With HSE06 (partly with r²SCAN force constants) + T-matrix and Boltzmann transport, we obtain for substitutional yttrium on the silicon site in 4H-carborundum (4H phase, silicon k position, q = -1, 1×10²⁶ defects/m³, 300 K, relaxation-time approx., no scattering by free electrons or holes) (remark: the same calculation in r2SCAN missed its lab check on dopants that give free carriers; the defect's scattering is probably a little low; from a small supercell, whose images affect the defect strongly) a frequency below which phonons carry 50% of the heat of 2.6 THz and a cutoff phonon mean free path for 50% accumulation of κ_lat of 870 nm.